Formula & Symmetry & Method & La 5d contribution to N(E$_{F}$) in states per eV per La atom & La 4f contribution to N(E$_{F}$) in states per eV per La atom & Cu 3d contribution to N(E$_{F}$) in states per eV per Cu atom \\
\hline
LaMg2Cu9 & P63/mmc & r²SCAN & 0.98 & 0.097 & 0.10 \\